PET-OMat-S (machine-learned potential) run on HfV8W3 (space group No. 156) finished: elastic constant C44 = 64.46 GPa, Poisson's ratio (Hill average) = 0.345, longitudinal speed of sound in a polycrystal = 5.224 km/s, transverse speed of sound in a polycrystal = 2.542 km/s, elastic Debye temperature = 346.6 K
r²SCAN run on Cs2BaCdAs2 (space group P-4m2) finished: elastic constant C44 = 2.92 GPa, Poisson's ratio (Hill average) = 0.356, longitudinal speed of sound in a polycrystal = 2.505 km/s, transverse speed of sound in a polycrystal = 1.186 km/s, elastic Debye temperature = 117.8 K